{"formula": "orthorhombic Cu2GeSe3 (010) surface", "case": "t_film = 11.9 Å", "xc": "DFT (r2SCAN)", "remark": "doubtful", "work function [eV]": 4.86}
{"formula": "In2PSb (11-20) surface", "sg": "R-3m", "case": "t_film = 8.0 Å", "xc": "DFT (PBEsol)", "work function [eV]": 4.16}